Hf1 Pd1 Rh1 Zn1 in I-4m2 was studied in r2SCAN meta-GGA, where its colour CIELAB (L*) equals 75, its colour CIELAB (a*) equals 3, its colour CIELAB (b*) equals 1 and its colour CIELAB (C*) equals 3. Within r2SCAN meta-GGA, Al1 Rh1 Y1 in P-62m is found to have a colour CIELAB (L*) of 74, a colour CIELAB (a*) of 6, a colour CIELAB (b*) of -9 and a colour CIELAB (C*) of 11. Within r2SCAN meta-GGA, CaLaPt2P2 in P-3m1 is found to have a colour CIELAB (L*) of 66, a colour CIELAB (a*) of 4, a colour CIELAB (b*) of 6 and a colour CIELAB (C*) of 7. Within r2SCAN meta-GGA, As5 La3 Ti1 in P6_3/mcm is found to have a colour CIELAB (L*) of 73, a colour CIELAB (a*) of 1, a colour CIELAB (b*) of 3 and a colour CIELAB (C*) of 3. Within r2SCAN meta-GGA, Ag2 Mg1 Sr1 in P6_3/mmc is found to have a colour CIELAB (L*) of 88, a colour CIELAB (a*) of 2, a colour CIELAB (b*) of 0.00 and a colour CIELAB (C*) of 2. Within r2SCAN meta-GGA, Ge2 Sr1 Zn2 in P4/nmm is found to have a colour CIELAB (L*) of 75, a colour CIELAB (a*) of -1, a colour CIELAB (b*) of -7 and a colour CIELAB (C*) of 7. B1 Te2 Ti6 in P-62m was studied in r2SCAN meta-GGA, where its colour CIELAB (L*) equals 78, its colour CIELAB (a*) equals 2, its colour CIELAB (b*) equals 6 and its colour CIELAB (C*) equals 6. B2 Ga1 Ni5 in Immm was studied in r2SCAN meta-GGA, where its colour CIELAB (L*) equals 78, its colour CIELAB (a*) equals 2, its colour CIELAB (b*) equals 5 and its colour CIELAB (C*) equals 5.